DFT results

Q: What does DFT-PBE give for Sr3FeN3 (space group P63/m)?
A: The total magnetic moment per atom is 0.0 μ_B/atom.